DFT results

PBE gives 1T-PtTe₂ a density of states within about 0.2 eV of the Fermi level of 0.420 states/eV per atom and a mean Fermi velocity of 5.959 10⁵ m/s.